Within DD-PBE0 on HSE06 geometries, Fe at the Si position in β-Si3N4 [No. 176] (charge -2, spin 2, about Cs symmetry, nucleus: N with 2 Si at 1.65 Å and 1 Fe at 1.95 Å, 1.95 Å from the atom with the most spin) is found to have an isotropic hyperfine parameter A_iso of ¹⁴N of 2.77 MHz, a ¹⁴N dipolar HFCC A_dip (A∥ = A_iso + 2A_dip) of 0.60 MHz, a ¹⁴N NQCC of 1.34 MHz and a Voronoi atomic spin population ρ of 0.073 electrons.